Simulation summary

1. orthorhombic PbTcO3 [Imma, No. 74]: DFT (r2SCAN) total magnetic moment per atom 0.00 μB per atom
2. orthorhombic BaSnS3 [Pnma, No. 62]: HSEsol mean atomic volume 23.8 Å3/atom